DFT-r2SCAN predicts that MnNb₃S₆ [P6₃22] has a smallest principal value of ħω_p of 1.10 eV, an ωp,mid/ωp,max (principal values) of 1, a solar absorptance of a flat surface of 66 %, a daylight transmittance at a film thickness of 10 nm of 36 %, a plasmonic figure of merit −ε′/ε″ at 633 nm of 0.00 and a reflectance R at λ = 633 nm of 38 %. r²SCAN+rVV10 gives PtSiS [Pca2₁] a density of 8.72 g/cm3, an energy relative to the most stable decomposition products of -85 meV atom⁻¹ and a cohesive energy Ec of 5.51 eV per atom. r²SCAN+rVV10 gives ordered Ge₀.₇₅Si₀.₂₅O₂ [Cmmm] (temperature: 300) a lattice thermal conductivity κL in the c direction at 300 K from the phonon BTE with the r2SCAN functional of 49.76 W/m·K. DFT-r2SCAN predicts that ordered HgSe₀.₅S₀.₅ [Cmmm] has a volume per atom of 29 Å^3/atom.